Compound  Space group  Case  Method  Remark  Result  measured
ordered AlP<sub>0.5</sub>As<sub>0.5</sub>  No. 156  -  PBE  -  hole effective mass (harmonic mean over directions) 0.324 mₑ  -
ordered AlP<sub>0.5</sub>Sb<sub>0.5</sub>  No. 115  [001] axis strained uniaxially by -0.75%  WC  -  hole effective mass (harmonic mean over directions) 0.238 mₑ  -
C<sub>4</sub>Si<sub>3</sub>Ti  No. 115  (001) plane strained biaxially by -1%  PBE  -  hole effective mass (harmonic mean over directions) 0.648 mₑ; strain energy per atom 2.737 meV per atom; mean in-plane stress σ<sub>∥</sub> (positive = tensile) -3.686 GPa  -
hexagonal Na<sub>3</sub>Sb  No. 194  +2% biaxial strain in (0001), no Poisson relaxation  rSCAN  -  hole effective mass (harmonic mean over directions) 0.291 mₑ; strain energy per atom 4.015 meV per atom; mean in-plane stress σ<sub>∥</sub> (positive = tensile) 1.048 GPa  -
AlB<sub>2</sub>N<sub>2</sub>P  No. 119  -  PBEsol  -  hole effective mass (harmonic mean over directions) 0.369 mₑ  -
RbO  P63/mmc  -  PBE  doubtful  hole effective mass (harmonic mean over directions) 2.545 mₑ  -
rock-salt FRb  -  at a pressure of 1 GPa  rSCAN  doubtful  hole effective mass (harmonic mean over directions) 2.659 mₑ  -
Zr2N2S  P-3m1  +1% biaxial strain in the (0001) plane  LDA  -  hole effective mass (harmonic mean over directions) 0.419 mₑ  -
ordered Mg<sub>0.5</sub>Hg<sub>0.5</sub>S  No. 115  (001) plane strained biaxially by -1%  r2SCAN  -  hole effective mass (harmonic mean over directions) 0.422 mₑ; strain energy per atom 0.768 meV per atom; mean in-plane stress σ<sub>∥</sub> (positive = tensile) -0.491 GPa  -
antifluorite Rb<sub>2</sub>S  -  at a pressure of 4 GPa  r2SCAN+rVV10  -  hole effective mass (harmonic mean over directions) 2.192 mₑ  -
2H-SnS2  P-3m1  -  PBE+D3  -  hole effective mass (harmonic mean over directions) 1.342 mₑ  -
tetragonal O<sub>3</sub>PbTi  -  at a pressure of 5 GPa  GLLB-SC  -  hole effective mass (harmonic mean over directions) 0.501 mₑ  -
rhombohedral BaO<sub>3</sub>Ti  No. 160  [0001] axis strained uniaxially by -1.5%  PBE  -  hole effective mass (harmonic mean over directions) 1.292 mₑ; strain energy per atom 1.963 meV per atom; applied uniaxial stress (σ > 0 for tension) -3.184 GPa  -
KSe<sub>2</sub>Y  No. 166  -  r2SCAN  -  hole effective mass (harmonic mean over directions) 0.481 mₑ  -
GePtZr  No. 216  -  PBEsol  -  hole effective mass (harmonic mean over directions) 0.391 mₑ; Hill-averaged shear modulus G<sub>H</sub> 64.80 GPa; E<sub>VRH</sub> 171.2 GPa; C<sub>11</sub> 224.0 GPa; C<sub>12</sub> 127.0 GPa  -
layered LiNbO<sub>2</sub>  -  at a pressure of 4 GPa  optB86b-vdW  -  hole effective mass (harmonic mean over directions) 0.630 mₑ  -
hexagonal La<sub>2</sub>O<sub>2</sub>S  -  (0001) plane strained biaxially by +4.5%  PBE  doubtful  hole effective mass (harmonic mean over directions) 2.017 mₑ  -
rutile SnO2  P42/mnm  at 4 GPa  LDA  -  hole effective mass (harmonic mean over directions) 1.362 mₑ  -
cubic SeZn  -  -  WC  -  hole effective mass (harmonic mean over directions) 0.214 mₑ  hole mass = 0.6 m_e (zincblende, 300 K)
3C-GaP  -  (001) plane strained biaxially by +0.5%  LDA  -  hole effective mass (harmonic mean over directions) 0.193 mₑ; strain energy per atom 0.450 meV per atom; mean in-plane stress σ<sub>∥</sub> (positive = tensile) 0.719 GPa  unstrained GaP (zincblende, F-43m): hole mass = 0.5 m_e (300 K)
B3 OZn  -  at a pressure of 6 GPa  r2SCAN  -  hole effective mass (harmonic mean over directions) 0.517 mₑ  OZn (wurtzite, P63mc) at ambient pressure: hole mass = 0.59 m_e (single value)
ordered Ge<sub>0.25</sub>Si<sub>0.75</sub>  No. 156  -  r2SCAN  -  hole effective mass (harmonic mean over directions) 0.214 mₑ  -
K2Te  Fm-3m  -  PBE  doubtful  hole effective mass (harmonic mean over directions) 9.226 mₑ  -
layered LiCoO2  R-3m  at 5 GPa  PBE  doubtful  hole effective mass (harmonic mean over directions) 3.705 mₑ  -